According to hybrid DFT (HSE06), interstitial H near the interface of SiO2 on 4H-SiC(1-100) (5.6 Å into the amorphous SiO2 from interface 2, bonded to 1 O at charge +1, bonded to 1 O at charge -1) (remark: one site in one model; shallow levels aren't counted; includes a wider rearrangement of the stack; its rebonding leaves an atom further out short of a bond; involves a charge that breaks a bond of the interface's own; the H stays a proton, with its electrons on the stack's own atoms; its depth differs with its charge) has a favored charge state with the Fermi energy at the 4H-SiC VBM of 1 e and a stable charge state at the CBM of 4H-SiC of -1 e.